Formula	Space group	Case	Theory	Calculated smallest direct gap [eV]
ScInAl2N4	P2/m	+2% biaxial strain in the (001) plane, other dimensions held	M06	3.669